Simulation summary

crystal & space group & case & functional & remark & result \\
\hline
B4 ZnO & - & (N_O–Zn_i) defect complex, charge +1, C1 symmetry, local vibrational mode: the 2nd highest of 3 found about its light atoms & DFT (r2SCAN) & its lab check passed, but had no case like this; may lie within the host's longitudinal optical band & harmonic frequency ω 598 cm^-1 \\
Rh in place of one Si atom 0.4 Å below the Si-terminated ZrSi2(021) surface & - & axes c < a < b, Rh relaxes off the site & rev-vdW-DF2 & this method missed its lab check on pure metals & E_sub (Rh replacing Si, solid Rh and Si as references) -0.99 eV; energy of segregation from the corresponding site 5.3 Å deep to this site (negative if favorable) -1.53 eV \\
cyclo[C(CHCH3)CHCHCHCH] surface species on rhodium (100) & - & - & r²SCAN+rVV10//rev-vdW-DF2 & the same calculation in rev-vdW-DF2 missed its lab check on binding energies & Gibbs free energy change on adsorption (harmonic) at 200 °C and 10 Pa -3.14 eV; Gibbs free energy change on adsorption (harmonic) at 300 °C and 10 Pa -2.84 eV; Gibbs free energy change on adsorption (harmonic) at 400 °C and 10 Pa -2.54 eV \\
diamond cubic Si & Fd-3m, #227 & (S_Si–Sn_Si) defect complex, in its lowest form at each charge & DD-r²SCAN & - & relaxation volume for q = +2, EF at the VBM 11.4 Å³; relaxation volume in charge state +2 with the Fermi level at the conduction band minimum 6.0 Å³; change in formation energy per unit tensile biaxial strain in the (001) plane for charge state +2 with the Fermi level at the valence band maximum -89 meV/%; lowest slope of formation energy vs. tensile strain among defect orientations, uniaxial stress along [110], charge +2, Fermi level at the valence band maximum -43 meV/%; upper limit over orientations of the formation energy vs. tensile strain slope, uniaxial stress along [110], charge +2, Fermi energy at the valence band edge -40 meV/% \\
nitrogen incorporated in place of oxygen in an amorphous Ga-Zn-O network (Ga-to-Zn ratio of 1 to 1) & - & mean over sites & DD-PBE0 & a learned potential made the glass; not checked against measurements, and a related check on crystals missed & E_CBM - E(-/+) 1.96 eV; E(-/+) - E_VBM 2.25 eV \\
amorphous SiO2 with 4.1 OH per nm² & - & band of the C-C stretch of CH3 bonded to C (mixed with the N-C stretch of CH2 bonded to C and N; the lower in wavenumber of 2 such; one mode per cell) at the reacting site after the step (O)2Hf(NEtMe)2* + H2O → (O)2Hf(NEtMe)(OH)* + HNEtMe (earlier: Hf(NEtMe)4 binds at O-H and loses NEtMe as HNEtMe, then the grafted group loses NEtMe as HNEtMe to another O-H), 1.5 nm² cell & rev-vdW-DF2 & such values missed their lab check in r2SCAN+rVV10; one small patch, and a learned potential made the glass; the product may have lower forms & harmonic frequency ω 872 cm^-1 \\
Ru substituting for Sc at the Σ3 (112)[1-10] symmetric tilt grain boundary in L1_2 Al3Sc & - & one solute atom per 1.64 nm² & DFT-PBEsol & not checked against measurements; the cut leaves faces that lie above the crystal's plain ones & Δ(2γ_int) per solute atom in the Rice-Wang model, solute in the as-cleaved position (negative = embrittling) 0.07 eV \\
C & Fd-3m & Fe on C's site, charge +1, spin 1/2, about D2d symmetry, nucleus: C with 4 C at 1.54 Å, 3.56 Å from the atom with the most spin, mean of 4 alike & PBEsol on HSE06 geometries & not a gapped ground state in this method & isotropic HFCC for ¹³C 0.01 MHz; dipolar ¹³C hyperfine coupling constant T (A∥ = a_iso + 2T) 0.30 MHz; net spin within the atom's Voronoi cell 0.001 electrons \\
zircon (ZrSiO4) & - & B_Zr & r²SCAN with HSE06 band edges + a polaron self-interaction correction & this method missed its lab check on levels & no-phonon line energy for electron trapping by the defect in charge state 0 4.70 eV; reorganization energy for electron capture by the q = 0 defect 1.25 eV; ⟨ħω⟩ (e⁻ capture, initial q = 0) 81 meV; lower bound on the Huang–Rhys factor S for electron capture in charge state 0 15.4; classical electron capture barrier ΔEb (initial charge 0) 2.38 eV; PL FWHM (300 K, electron capture, initial charge 0) 0.78 eV \\
monoclinic Ga2O3 & - & (F_O–Li_Ga) defect complex, charge +1, spin 1, on the Ga site with 4 O at a mean 1.84 Å and the O site with 3 Ga at a mean 1.91 Å, about Cs symmetry, nucleus: Ga with 4 O at 1.83 to 1.86 Å, 3.31 Å from the atom with the most spin, mean of 2 alike & hybrid DFT (HSE06) & the isotropic part lacks core polarization & principal value of A(⁶⁹Ga) closest to zero -8.28 MHz; middle principal value of A(⁶⁹Ga) by magnitude -9.01 MHz; gallium-69 hyperfine parameter along the principal axis of strongest coupling -9.14 MHz \\
gas-phase reaction HfCp2Cl2 + Si(NH2)4 → Hf(NHSi(NH2)3)Cp2Cl + HCl & - & second reactant: a molecular model of an amino group; surface modeled: silicon nitride & ωB97X-D3(BJ) & - & interatomic distance R(Hf-N) of the newly created bond in the first product 2.06 Å; Mayer bond order of the new Hf-N bond in the first product 1.08; Hirshfeld atomic charge of hafnium in product 1 0.56 e; new H–Cl bond length in the second product 1.28 Å; Mayer bond index for the H-Cl bond formed in the second product 0.99 \\
the reaction SiCl4* → SiCl3* + Cl* on Si-terminated MnP-type RhSi(011) (axes b < a < c) precovered with 10.1 F per nm² & - & 1.58 nm² cell & optB88-vdW//rev-vdW-DF2 & the same calculation in rev-vdW-DF2 missed its lab check on clean surfaces' barriers; the layer has a lower arrangement that the search missed; the saddle has no imaginary mode on a rigid slab; the surface itself rearranges; counts from the reactant's rearranged layer; the top may be too high, as its layer is in a higher form than the reactant's; may include a further rebuilding of the surface; the saddle is mainly another motion than the bond's breaking & TS energy vs. gas-phase reactant 1.42 eV; ΔETS relative to the clean surface (gas-phase reference for both) 1.09 eV \\
HfO2 & Pca21 & Sr on Hf's site next to interstitial H, charge -1, C1 symmetry, atom: the defect's H, with 1 O, 1 Sr and 1 Hf as neighbours & DFT (r2SCAN) & the structure may be metastable in r2SCAN & largest eigenvalue of the on-site force-constant matrix (all other atoms held fixed) 44.9 eV/Å²; self-force constant along the middle principal axis with the rest of the lattice frozen 3.28 eV/Å²; minimum principal value of the onsite force-constant tensor Φii (all other atoms clamped) 2.34 eV/Å²; harmonic zero-point energy difference (H minus D) 92 meV \\
α-GaN & - & (Ge_Ga–Li_Ga) defect complex, in its lowest form at each charge & DD-r²SCAN & not checked against measurements & V_rel (q = 0) 1.0 Å³; slope of the defect formation energy versus biaxial strain in the (001) plane (tensile positive) for charge state 0 -50 meV/%; lowest slope of formation energy vs. tensile strain among defect orientations, uniaxial stress along [100], charge 0 -19 meV/%; maximum ∂E_form/∂ε over orientations, uniaxial tension along [100] with lateral relaxation, charge state 0 -16 meV/% \\
the gas-phase ligand exchange GaF3 + SiH(CH3)3 → GaHF2 + SiF(CH3)3 & - & - & CCSD(T)//ωB97X-D3(BJ) & not checked against measurements & ΔrH(298 K) -99.6 kJ mol⁻¹ \\
surface obtained by adding 0.8 HBr units per nm² to clean Ge(100) with p(2×2) dimer buckling & - & recoil ejection of GeBr from the surface, kick along the outward normal to the group GeBr as a whole, which has 3 Ge-Ge bonds to the surface and whose Ge lies 2.23 Å below the highest atom, 1.28 nm² cell at 0 K & r²SCAN molecular dynamics & not checked against measurements & estimated outward translational kinetic energy of emitted GeBr far from the surface, given a recoil of 7.327 eV 0.52 eV \\
amorphous 1:3:6 indium-gallium-zinc oxide & - & Zn atom (bonded to 4 O; 3.93 Å from the defect) at an O vacancy with one H 3.6 Å away (charge -1; as H on metal; the missing O was bonded to 4 Zn; the metals nearest to the vacant site are Zn at 1.6 Å, In at 1.6 Å, Zn at 1.9 Å, Zn at 3.3 Å and Zn at 3.5 Å) & DFT (r2SCAN) & not checked against measurements; a learned potential made the glass; metals trap two of the electrons, and in HSE06 such forms are almost never as stable as charge +1; without the cell's charged background, about 0.2 eV higher per unit of positive charge; with the core hole its sign may differ & initial-state Zn 1s core-level binding energy shift relative to the Zn average in the defect-free film -0.04 eV; initial-state Zn 1s core-level binding energy shift relative to the same atom in the defect-free structure 0.13 eV \\
(001)-oriented polar orthorhombic Hf0.5Zr0.5O2 (space group Pca2_1) between short-circuited oxygen-terminated IrO2(100) electrodes & - & 8 cation planes thick, ordered alloy, rutile IrO2 strained to fit the film, abrupt single-domain model, polarization counted from cubic fluorite, with 1/2 O added and 1/2 H added for each outermost cation at its top interface, polarized toward the top interface & TASK on r²SCAN+rVV10 geometries & not checked against measurements; sensitive to spin; the reference film became distorted at an interface & change in conduction band offset at the top electrode relative to the stoichiometric interface 2.11 eV \\
O atom in an interstitial position near the boundary between monoclinic HfO2(001) and amorphous SiO2 & - & 0.1 Å into the amorphous SiO2 from interface 2, bonded to 2 Si at charge 0, bonded to 2 Si at charge -2 & HISS & one site in one model; includes a wider rearrangement of the stack; the defect moves or rebonds away from this site; its depth differs with its charge; the same calculation in HSE06 missed its lab check & U_eff = E(q+1) + E(q−1) − 2E(q) at q = -1 -1.91 eV \\
bare (100) face of TiN & - & surface Ti atom (bonded to 5 N, and to Al of the adsorbate; 0.1 Å below the adsorbate-free surface's top heavy atom) beside the adsorbed product of the step AlMe2Cl → AlMeCl* + Me*, coverage 0.86 per nm² & RPBE ΔSCF on r²SCAN+rVV10 geometries & its lab check passed, but had no case like this; the program warned about the relaxation's electronic state; the product may have lower forms & XPS chemical shift of Ti 2p3/2 from the substrate component -0.14 eV \\
GaSb (F-43m) with Bi on 3.12% of the Sb sites (5.5×10²⁰ cm⁻³) & - & periodic array of neutral dopants, at the undoped r2SCAN+rVV10 lattice, no spin-orbit coupling & DFT (r2SCAN) & not checked against measurements & cell volume times rms matrix element of the dopant potential between conduction states separated by 0.89 Å⁻¹ and lying 0.14 eV from the band edge 21 eV Å³ \\
a regular Si-O bond near the interface of SiO2 on Si0.75Ge0.25(001) strained to Si & - & 0.8 Å into the amorphous SiO2 from interface 1, total charge 0, reaction: among the atoms of Si-O + HCl, a step that breaks Cl-H and forms Si-Cl and O-H & DFT (r2SCAN) & one path at one site in one model; a more direct path may be much lower; not checked against measurements & forward barrier height 1.32 eV; barrier height for the reverse reaction 0.08 eV \\
Al2O3 (amorphous, 7.2 surface OH per nm²) & - & O atom (bonded to C and Si; one of 3 alike) of intact adsorbed Si(OEt)4, coverage 0.45 per nm² & r²SCAN on r²SCAN+rVV10 geometries & one small patch, and a learned potential made the glass; the surface is metastable, as it has a lower form & Q_Bader of O (ground state) -1.41 e; final-state Bader charge of O, including the core-hole charge -0.80 e; increase in the adsorbate's Bader electron population with the core hole (an overestimate of the charge transfer) 0.08; difference between the highest and lowest initial-state O 1s shifts of like atoms 0.29 eV \\
cubic Y2O3 & Ia-3 & Zr on Y's site, on the Y site with 6 O neighbours at a mean 2.28 Å, net spin 1 μB at charge 0 and 0 μB at charge -1, in a metastable form at charge -1 & HISS & a lower electronic state was found; the host also self-traps holes; such values missed their lab check & 0 K emission peak width (FWHM) for capture of a VBM hole by the -1 charge state 0.49 eV \\
BN & F-43m & O on N's site next to a vacancy of B, charge 0, spin 1, about C3v symmetry, nucleus: N with 3 B at 1.51 to 1.52 Å, with the most spin, mean of 3 alike & DD-PBE0 on HSE06 geometries & - & a_iso(¹⁴N) 25.1 MHz; ¹⁴N anisotropic hyperfine constant b (A∥ = a + 2b) 14.3 MHz; ¹⁴N nuclear quadrupole coupling constant 1.63 MHz; net spin within the atom's Voronoi cell 0.537 electrons \\
amorphous oxide of In and Ga in the atomic ratio 1:5 & - & O atom (bonded to 3 Ga; 3.58 Å from the defect) at an O vacancy (charge +2; the missing O was bonded to 1 In and 2 Ga; nearest metals In at 2.3 Å, Ga at 2.5 Å, Ga at 2.9 Å, Ga at 3.1 Å and Ga at 3.3 Å) & DFT (r2SCAN) & such values missed their lab check; a learned potential made the glass; includes a lasting rearrangement of the glass & C_Q (e²qQ/h) of ¹⁷O 5.69 MHz; EFG asymmetry parameter η 0.48 \\
gas-phase dissociation Cu(nacnac)(OH2) → Cu(nacnac) + H2O & - & nacnac: N,N'-dimethyl-2,4-pentanediiminato & ωB97M-V//ωB97X-D3(BJ) & not checked against measurements & bond strength (BDE, 0 K) 0.32 eV \\
Hf(NH2)(HF)F2 adsorbed on the Hf/N-terminated HfN(100) surface & - & - & r²SCAN+rVV10//rev-vdW-DF2 & the same calculation in rev-vdW-DF2 missed its lab check; some starts fell apart, so it may be short-lived & formation energy relative to Hf(s), HF(g), NH3(g) and H2(g) -6.97 eV \\
amorphous oxide of In and Ga in the atomic ratio 3:1 & - & H atom (of a hydroxyl; nearest O at 0.978 and 2.44 Å; its O has Ga at 1.94 Å (which has 4 O), In at 2.29 Å (5 O), In at 2.35 Å (6 O)) at interstitial H (charge +1; as a hydroxyl; nearest metals Ga at 2.4 Å, In at 2.6 Å, In at 2.7 Å, In at 3.4 Å and In at 3.6 Å) & LAK on r²SCAN geometries & such values missed their lab check, which had only other elements; a learned potential made the glass & ²H C_Q 0.266 MHz; EFG asymmetry parameter η 0.04 \\
N2 adsorbed on O-precovered Ir(111) with 9.7 O atoms per nm² & - & 1.03 nm² cell & optB88-vdW//rev-vdW-DF2 & the same calculation in rev-vdW-DF2 missed its lab check on clean surfaces; the search may have missed a lower arrangement of the layer & binding energy to the surface (negative if bound) -0.19 eV \\
gas-phase dissociative ionization e⁻ + Pt(MeCp)HMe2 → PtHMe2 + MeCp⁺ + 2 e⁻ & - & - & r²SCAN-D4//ωB97X-D3(BJ) & not checked against measurements; a ground state's spin is unsure & thermodynamic threshold energy at 0 K 10.98 eV \\
N dangling bond (backed by three Si) near the interface of Si3N4 on Si(111) & - & 5.2 Å into the amorphous Si3N4 from interface 1, total charge 0, reaction: N-H + H′2 → N-H′ + HH′ & hybrid DFT (HSE06) & one path at one site in one model; more than one step, with one saddle converged; not checked against measurements & transition state (TS) energy with the non-interacting neutral passivated defect and H2 gas molecule as the reference 2.24 eV \\